First-principles data

SrScPO in Pmc21
functional: r2SCAN meta-GGA
highest polar longitudinal frequency: 625 cm-1